Within r2SCAN + Boltzmann transport with a constant mean free path, Nb7B4C4 (Immm) (relaxed using the r2SCAN functional, a the shortest axis and c the longest) (remark: this method missed its lab check; so anisotropic that a polycrystal's value can lie far from the mean) is found to have an apparent carrier density from the size of the mean Hall coefficient at 295 K of 1.12 ×10²² cm⁻³ and a Hall mobility at 295 K per nm of mean free path of 2.78 cm²/(V s).